DFT results

Cd$_3$Se$_2$Te (#4), $\mathrm{Sb_{Se}}$ defect (site 1 of 2), substitution level 1/8 / LAK (remark: doubtful: it includes the strain energy of another functional's geometry) / substitution energy E$_{sub}$ 2.4 eV
cubic CsRbKCrF6 (#216) / MACE-MPA-0 (machine-learned potential) / volume per atom 19 Å³/atom
As$_2$B$_6$N$_3$P (10$\bar{1}$0) surface (#157), 4.5 Å thick layer / DFT (PBE) / ⟨d$_{NN}$⟩ 1.618 Å / vertical distance between the film's topmost and bottommost nuclei 3.782 Å / minimum nearest-neighbour distance 1.436 Å
C54 TiSi2 (Fddd), V substituting for Ti, 25% V / DFT (r2SCAN) / density of states N(E) averaged over approximately E$_F$ ± 0.4 eV 0.293 states/eV per atom
D019 WIr3 (P63/mmc), (0001) surface, 11.0 Å film / DFT (PBEsol) / workfunction 5.5 eV
GeSi$_2$ (#12), neutral $\mathrm{V_{Si}}$ defect (site 4 of 4), Si-rich limit, 36-atom supercell / DFT (PBEsol) (remark: doubtful: it includes the strain energy of another functional's geometry) / formation energy 3.3 eV
As$_2$GaIn$_2$Sb (010) surface (#44), 6.4 Å thick layer / DFT-LDA (remark: doubtful: it includes the strain energy of another functional's geometry) / surface energy γ 0.7 J/m^2
ordered Cs$_{0.25}$Rb$_{0.75}$H (#221) / DFT (r2SCAN) / direction-averaged optical dielectric constant 2.699 / direction-averaged n(0) 1.643 / optical anisotropy Δn (n$_e$ − n$_o$) 0.000
ordered Zr$_{0.5}$Ti$_{0.5}$N (11$\bar{2}$0) surface (#187), 4.6 Å thick layer / PW91 / workfunction 3.5 eV
GePd$_6$Si$_2$ (#189) / DFT (PBEsol) / minimum optical phonon frequency ω$_{min}$ at the Γ point (imaginary modes negative) 43.40 1/cm
Cu$_2$Ni (110) surface (#12), 9.9 Å thick layer / DFT (PBE) / ⟨d$_{NN}$⟩ 2.461 Å / vertical distance between the film's topmost and bottommost nuclei 8.908 Å / minimum nearest-neighbour distance 2.363 Å
ZnTe (F-43m), (110) surface, 10.9 Å film / bond-order (force field) / surface energy γ 0.7 J/m^2; vs experimental value: surface energy = 0.56 J/m² ((110) face, fracture energy, fracture experiments)
ordered Hf$_{0.25}$Zr$_{0.75}$N (#187) / vdW-DF / density of states N(E) averaged over approximately E$_F$ ± 0.2 eV 0.285 states/eV per atom
trigonal Te (P3121), neutral O interstitial, 27-atom cell, from the pure elements / r2SCAN+rVV10 (remark: doubtful: it includes the strain energy of another functional's geometry) / formation energy -0.6 eV
ZnCd2SSe2 (Cm), neutral S interstitial, 30-atom cell / DFT (PBE) / maximum host-atom displacement Δr$_{max}$ 1.074 Å
FeB-type TiSi (Pnma), (001) surface, 9.9 Å film / r2SCAN+rVV10 / workfunction 4.2 eV
Cs2S3 (Cmc21), (100) surface, 15.1 Å film / DFT (PBEsol) / surface energy γ 0.2 J/m^2
CrSe$_2$Ti (#164) / DFT-LDA / magnetic moment per atom 0.8 Bohr magnetons per atom
AsGa$_4$N$_3$ (#215) / PET-MAD-S 1.6 (machine-learned potential) / volume per atom 14 Å³/atom
Hf$_2$Se$_6$Zr (#148) / r2SCAN+D3(BJ)-ATM / volume per atom 26 Å³/atom
zinc blende silicon carbide (110) surface, d$_{slab}$ = 13.9 Å, hydrogen termination / PBE+D3 / IP 5.1 eV
C$_3$NbTa$_2$ (#164), $\mathrm{N_{C}}$ defect (next to 3 Nb and 3 Ta), substitution level 1/12 / WC (remark: doubtful: it includes the strain energy of another functional's geometry) / substitution energy E$_{sub}$ -1.4 eV
silver (0001) surface (#166), 4.9 Å thick layer / DFT (PBE) (remark: doubtful) / density of states N(E) averaged over approximately E$_F$ ± 0.2 eV 0.303 states/eV per atom
InAlO3 (R3m), (11-20) surface, 9.8 Å film / DFT (PBE) / IP 5.7 eV